When Ba on Zr's site in monoclinic ZrO2 in P21/c (charge -1, spin 1/2, about C1 symmetry, nucleus: Zr with 7 O at 2.01 to 2.74 Å, 2.74 Å from the atom with the most spin) is calculated with HSE (remark: this charge is never the stable one; the isotropic part is numerically unsure by about 3 MHz; the isotropic part lacks core polarization), the isotropic component of the ⁹¹Zr hyperfine tensor is 9.98 MHz.